First-principles data

HISS predicts that Pb on Hf's site in monoclinic HfO2 (space group P21/c) (net spin 0 μB at charge 0 and 1 μB at charge -1) (remark: one charge is never the lowest (negative U); such values missed their lab check) has a full width at half maximum of the emission band at 0 K for electron capture at charge 0 of 0.65 eV.

HISS predicts that the point defect Rh$_{i}$ in 4H-SiC (spin state with total moment 1 μB for defect charge 0 and 0 μB for defect charge -1) (remark: such values missed their lab check) has a full width at half maximum of the emission band at 0 K for electron capture at charge 0 of 0.29 eV.

DD-r2SCAN gives the point defect P$_{N}$ in β-Si$_{3}$N$_{4}$ (3-fold Si-coordinated N site, mean distance 1.73 Å, total magnetic moment 1 μB for q = +1 and 0 μB for q = 0, metastable configuration for q = 0) (remark: one charge is never the lowest (negative U); such values missed their lab check) a full width at half maximum of the emission band at 0 K for electron capture at charge +1 of 0.63 eV and a luminescence band width at 0 K for capture of a hole by the defect with charge 0 of 0.59 eV.

HISS gives a vacancy of Ga next to a vacancy of N in wurtzite GaN (space group P63mc) (net spin 1 μB at charge -1 and 0 μB at charge -2) (remark: such values missed their lab check) a full width at half maximum of the emission band at 0 K for electron capture at charge -1 of 0.45 eV and a luminescence band width at 0 K for capture of a hole by the defect with charge -2 of 0.43 eV.